reduced-density amorphous InGaZnO4 (ρ = 5.24 g cm⁻³), Zn atom (bonded to 5 O at 2.00 to 2.18 Å), pristine structure from quench run 2 by r²SCAN with semicore states (remark: such values missed their lab check; a learned potential made the glass; the sign means little, as η is near 1) → quadrupole coupling C_Q of ⁶⁷Zn -21.0 MHz